* Ru₂Al₃ in I4/mmm, solute V atoms, chemical potentials bounded by the elemental phases or spontaneous vacancy formation, competing compounds not considered: PBEsol on r2SCAN geometries (remark: the same calculation in r2SCAN missed its lab check; this route is in doubt) equilibrium activation energy for diffusion by the Ru vacancy mechanism, relative to its most stable site (Ru-rich limit) 7.66 eV, Al-rich equilibrium activation enthalpy of diffusion via V_Ru, with its most stable site as the zero of energy 3.89 eV
* ruthenium monosilicide (RuSi) in Pm3̄m, solute Cu atoms, chemical potentials bounded by the elemental phases or spontaneous vacancy formation, competing compounds not considered: RPBE on r2SCAN geometries (remark: the same calculation in r2SCAN missed its lab check; this route is in doubt) equilibrium activation energy for diffusion by the Ru vacancy mechanism, relative to its most stable site (Ru-rich limit) 5.70 eV, Si-rich equilibrium activation enthalpy of diffusion via V_Ru, with its most stable site as the zero of energy 4.29 eV
* RuTi in Pm3̄m, solute Be atoms, chemical potentials bounded by the elemental phases or spontaneous vacancy formation, competing compounds not considered: RPBE on r2SCAN geometries (remark: the same calculation in r2SCAN missed its lab check; this route is in doubt) equilibrium activation energy for diffusion by the Ru vacancy mechanism, relative to its most stable site (Ru-rich limit) 8.23 eV, Ti-rich equilibrium activation enthalpy of diffusion via V_Ru, with its most stable site as the zero of energy 4.75 eV
* ruthenium aluminide (RuAl) in Pm3̄m, solute Re atoms, chemical potentials bounded by the elemental phases or spontaneous vacancy formation, competing compounds not considered: PBEsol on r2SCAN geometries (remark: the same calculation in r2SCAN missed its lab check; this route is in doubt) equilibrium activation energy for diffusion by the Ru vacancy mechanism, relative to its most stable site (Ru-rich limit) 5.54 eV, Ru-rich equilibrium activation enthalpy of diffusion via V_Al, with its most stable site as the zero of energy 7.12 eV, Al-rich equilibrium activation enthalpy of diffusion via V_Ru, with its most stable site as the zero of energy 2.80 eV, equilibrium activation energy for diffusion by the Al vacancy mechanism, relative to its most stable site (Al-rich limit) 9.39 eV